Compound & Symmetry & Case & Method & Remark & Result \\
\hline
Ti$_{2}$Cu$_{3}$Ga & P4/mmm & - & HSE06 & - & softest optical mode frequency at q = 0 (negative if unstable) 91.48 cm⁻¹ \\
ordered BeZn$_{0.5}$Cd$_{0.5}$Te$_{2}$ & Pc & - & HSEsol & doubtful & electron band mass 0.36 mₑ \\
LaAuAl$_{5}$ & P4/mmm & - & PBEsol & - & density of states N(E) averaged over approximately E$_{F}$ ± 0.2 eV 0.328 states/eV per atom; Voigt–Reuss–Hill shear modulus 50.31 GPa; Hill-averaged Young's modulus 125.1 GPa; single-crystal elastic constant C11 168.9 GPa; single-crystal elastic constant C12 24.33 GPa; single-crystal elastic constant C13 45.33 GPa \\
ordered Mg$_{0.4}$Cd$_{0.6}$S$_{0.8}$Se$_{0.2}$ & Imm2 & +1.5% biaxial strain in the (001) plane & r2SCAN & without LO-TO splitting & highest Γ-point phonon frequency 360 cm⁻¹ \\
KBrCl$_{2}$ & R$\bar{3}$m & - & LDA & without LO-TO splitting & highest Γ-point phonon frequency 280 cm⁻¹ \\
CaMg$_{3}$La$_{2}$ & P4/mmm & - & PBEsol+SOC & - & density of states N(E) averaged over approximately E$_{F}$ ± 0.2 eV 0.950 states/eV per atom \\
Al2B4As3P3 & Cm & - & HSE06 & - & energy relative to the composition-weighted average of AlB$_{2}$As$_{3}$ and AlB$_{2}$P$_{3}$ in their P3m1 forms 8.636 meV per atom \\
K3LaBr6 & C2/m & - & r2SCAN+D3(BJ)-ATM & - & orientationally averaged electronic relative permittivity ε$_{r}$,∞ 2.615; static refractive index n(0) averaged over directions 1.617 \\
Ag$_{3}$B & P6$_{3}$22 & - & OFR2 & - & cell volume per atom 15.2 A^3/atom \\
SrAs$_{2}$O$_{6}$ & P$\bar{3}$1m & - & PBEsol & - & formation energy -1.87 eV/atom \\
BeCd$_{3}$Se$_{4}$ & I$\bar{4}$2m & - & HSE06 & - & formation energy -0.77 eV/atom \\
ZrAuAl & P63/mmc & +3% uniaxial strain along [11-20] & HSEsol & - & softest optical mode frequency at q = 0 (negative if unstable) -96.00 cm⁻¹ \\
Ba₂RuSnO₆ & P4/mmm, tetragonal & - & LDA & doubtful & largest local spin magnetic moment μ$_{spin}$ 0.000 Bohr magnetons \\
chalcopyrite AgAlS$_{2}$ & I$\bar{4}$2d & - & r2SCAN & - & frequency of the highest optical mode at Γ in the computed cell 440.8 cm⁻¹ \\
ordered Ga$_{0.5}$Al$_{0.5}$N & R$\bar{3}$m & - & r2SCAN & - & cell volume per atom 8.8 A^3/atom \\
PNO & Cc & - & HSE06 & - & calculated minimum direct band gap 7.218 eV \\
ZrNbAl$_{4}$ & F$\bar{4}$3m & - & r2SCAN-L & - & formation energy -0.47 eV/atom \\
ScGe$_{2}$InSe$_{5}$ & P3m1 & on the lattice of ScGe2BiSe5 & r2SCAN+rVV10 & - & density of states N(E) averaged over approximately E$_{F}$ ± 0.2 eV 0.304 states/eV per atom \\
Mg2Ge3 & Pnnm & - & optB88-vdW & - & density of states N(E) averaged over approximately E$_{F}$ ± 0.2 eV 0.337 states/eV per atom \\
In$_{2}$AlN$_{3}$ & P$\bar{3}$m1 & +1.6% biaxial strain in the (0001) plane & PBEsol & without LO-TO splitting & highest Γ-point phonon frequency 584 cm⁻¹ \\
ordered Ta$_{2}$W$_{0.5}$Mo$_{0.5}$ & P4/mmm & - & vdW-DF3-opt1 & - & softest optical mode frequency at q = 0 (negative if unstable) 47.04 cm⁻¹ \\
Al₂SSeTe & Cm, monoclinic & - & PET-OMat-S+D3(BJ) (machine-learned potential) & - & bulk modulus 30 GPa \\
Na$_{2}$CuAsS$_{4}$ & I$\bar{4}$2m & - & r2SCAN & - & calculated minimum direct band gap 1.028 eV \\
Cd$_{2}$PbS$_{2}$Te & I$\bar{4}$m2 & - & r2SCAN+rVV10 & - & formation energy -0.55 eV/atom \\